Simulation summary

## KCN₆O₂ (P1̄, no. 2)
HISS results
computed smallest valence-to-conduction band gap at the same k-point: 5.044 eV

## Be2CdSe3 (Fdd2), (010) surface, 5.8 Å film
GLLB-SC results
computed smallest valence-to-conduction band gap at the same k-point: 3.788 eV

## CsRbBr₂F₂(100) (I4mm, no. 107), 8.3 Å thin film
hybrid DFT (HSE06) results
computed smallest valence-to-conduction band gap at the same k-point: 3.075 eV

## InSeO3F (P-1), (001) surface, 13.1 Å film
hybrid DFT (HSE06) results
computed smallest valence-to-conduction band gap at the same k-point: 5.196 eV